Computed values

Q: What does r²SCAN give for the (01-11) surface plane of Fe2Co3Al in #164?
A: The specific surface energy is 2.87 J m⁻².